First-principles data

Task: estimate the VASP (PBE) result for H/Si(111) at −1% strain (remark: counted from the hydrogen-terminated face).
Answer: surface stress change Δτ 0.000 N/m